First-principles data

With r2SCAN ΔSCF on r2SCAN+rVV10 geometries, we obtain for a surface Zr atom (bonded to 6 O, and to Se of the adsorbate; 1.7 Å below the adsorbate-free surface's top heavy atom) beside reacted H2Se (split into HSe (on Zr) and H (on O)) on hydroxylated monoclinic ZrO₂(1̄11) surface (4.5 bridging OH/nm²) (coverage 0.75 per nm²) (remark: its lab check passed, but had no case like this; its calibration, in a metal, may not carry over; other products may be lower; less sure for a transition metal in a compound) a core-level Zr 3d5/2 binding energy (from the vacuum level of the adsorbate-free surface, calibrated to one measured line) of 185.98 eV.